Computed values

A neutral Ge-site vacancy (V_Ge) in ordered Si0.5Ge0.5 [#15] (simulation box of 64 atoms) was studied in optB88-vdW, where its calculated maximum gap around the Fermi energy equals 0.273 eV and its calculated energy of the lowest unoccupied state relative to the highest occupied state equals 0.000 eV. Measurements on Si0.5Ge0.5 (alloy, amorphous) find an optical gap of 1.43 eV (film, hydrogenated a-Si,Ge:H, about 50 at.% Ge, magnetron sputtered, Tauc plot).
face-centered cubic palladium was studied in DFT (PBEsol), where its bulk modulus B equals 206 GPa. When Pd (Fm-3m) is measured, the bulk modulus is 180.8 GPa (300 K).
A (10-10) slab of strontium silver antimonide (SrAg4Sb2) [#166] (4.1-Å-thick slab) was studied in DFT (r2SCAN) (remark: doubtful), where its density of electronic states g(E) within roughly 0.2 eV on either side of the Fermi level equals 0.335 states/eV per atom.
Within HSE06@PBE, the (001) surface of rutile SnO2 [P42/mnm] (8.0 Å film) is found to have an ionization potential of 7.8 eV. When SnO2 (P42/mnm) is measured, the ionisation energy is 7.9 eV (valence band maximum relative to vacuum).
Within SevenNet-l3i5 (machine-learned potential), a (001) slab of strontium calcium germanide (SrCaGe) [#62] (13.8-Å-thick slab) is found to have a surface energy σ of 0.4 J/m2.
A (100) slab of titanium tantalum cobalt silicide (TiTaCo2Si2) [#31] (7.3-Å-thick slab) was studied in DFT (PBEsol), where its surface energy σ equals 3.2 J/m2.
Within PBE0, Cd2SeS [P-4m2] is found to have a calculated VBM–CBM gap of 2.4 eV.
PtVSi [P63/mmc] was studied in MACE-MPA-0 (machine-learned potential), where its E_f equals -0.6 eV atom⁻¹.
an ordered Mg0.5Zn0.5O(11-20) slab [#187] (3.5-Å-thick slab) was studied in DFT (PBE), where its ionization potential equals 4.9 eV.
Within DFT (PBEsol), the (100) surface of Cu2Sb [P4/nmm] (4.0 Å film) is found to have a surface energy σ of 0.9 J/m2.
Within DFT (PBE), Sc substituting for Ta in TaRe [Cmmm] (1 in 16) (remark: doubtful: it includes the strain energy of another functional's geometry) is found to have an energy of substitution of 0.4 eV.
Within DFT (PBE), Cs2AgF4 [I4/mmm] is found to have an E_f of -2.1 eV atom⁻¹.